Calculations on the elementary step MoO2Br2* → MoOBr2* + O* on C2H5-covered Mo(110) with 3.6 preadsorbed C2H5 per nm² (1.12 nm² surface supercell) with rev-vdW-DF2 (remark: this method missed its lab check on clean surfaces' barriers; the layer rearranges into a higher form than its reference, and a lower one may exist) yield an energy of the transition state relative to the gas-phase reactant of -4.66 eV and an energy of the transition state less that on the clean surface, both relative to the gas of 0.42 eV. Calculations on the reaction Rh(C2H4)2(acac)* → Rh(CH3C(O)CHC(CH2)O)(C2H4)2* + H* on Rh(111) precovered with 23.5 B per nm² (1.57 nm² cell, acac: acetylacetonate) with rev-vdW-DF2 (remark: this method missed its lab check on clean surfaces' barriers; the layer has a lower arrangement that the search missed; the search may have missed a lower arrangement of the layer) yield an energy of the transition state relative to the gas-phase reactant of -0.80 eV. Calculations on the reaction Ru(EtCp)(dmpd)* → Ru(CH3C(CH)CHC(CH2)CH3)(EtCp)* + H* on Ru(0001) precovered with 1.3 (EtCp) per nm² (1.59 nm² cell, dmpd: 2,4-dimethylpentadienyl) with RPBE//rev-vdW-DF2 (remark: the barrier may be too high, as the path starts above the reactants' lowest state; any barrier to entering the layer is left out) yield an energy of the transition state relative to the gas-phase reactant of 2.66 eV. With RPBE//rev-vdW-DF2, we obtain for the elementary step AlClI2* → AlI2* + Cl* at the Al/Ni-terminated (110) surface of NiAl an energy of the transition state relative to the gas-phase reactant of -0.38 eV. With RPBE//rev-vdW-DF2, we obtain for the reaction SiHF3* → SiF3* + H* on Si-terminated MnP-type RhSi(011) (axes b < a < c) (remark: the saddle is mainly another motion than the bond's breaking) an energy of the transition state relative to the gas-phase reactant of 0.31 eV. With RPBE//rev-vdW-DF2, we obtain for the reaction Ir(EtCp)(chd)* → Ir(EtCp)* + chd* on Ir(111) (chd: 1,3-cyclohexadiene) (remark: the path may rise further; only an estimate, as no saddle converged) an energy of the transition state relative to the gas-phase reactant of 1.44 eV. Calculations on the reaction MoF6* → MoF5* + F* on Si-terminated tetragonal MoSi2(112) precovered with 9.7 F per nm² (1.24 nm² cell) with RPBE//rev-vdW-DF2 (remark: the barrier may be too high, as the path starts above the reactants' lowest state; the surface itself rearranges; the layer rearranges into a higher form than its reference, and a lower one may exist; may include a further rebuilding of the surface; any barrier to entering the layer is left out; the top lies below the separated reactants or products) yield an energy of the transition state relative to the gas-phase reactant of 0.44 eV. With optB88-vdW//rev-vdW-DF2, we obtain for the reaction SiCl3N(C(CH3)(NCH(CH3)2))(CH(CH3)2)* → SiCl2N(C(CH3)(NCH(CH3)2))(CH(CH3)2)* + Cl* on Si-terminated CoSi2(111) (remark: the same calculation in rev-vdW-DF2 missed its lab check) an energy of the transition state relative to the gas-phase reactant of 0.58 eV. Calculations on the reaction Ti(CH3)2Cp2* → Ti(CH3)Cp2* + CH3* on Si-terminated C54-TiSi2(111) precovered with 8.8 Si per nm² (1.82 nm² surface supercell) with RPBE//rev-vdW-DF2 (remark: the search may have missed a lower arrangement of the layer) yield an energy of the transition state relative to the gas-phase reactant of 0.42 eV and an energy of the transition state less that on the clean surface, both relative to the gas of -0.08 eV. With RPBE//rev-vdW-DF2, we obtain for the reaction AlH2(acac)* → AlH(acac)* + H* on Al-terminated θ-CuAl2(001) (acac: acetylacetonate) an energy of the transition state relative to the gas-phase reactant of -0.02 eV.